First-principles data

Crystal	Space group	Case	Method	Total magnetic moment per atom [μB/atom]
Pd3NiCu2	P4/mmm	(110) surface, 4.1 Å film	PBEsol	0.23
FePd2O6	P-31m, No. 162	atomically thin sheet, layer count 1	LDA+U	0.22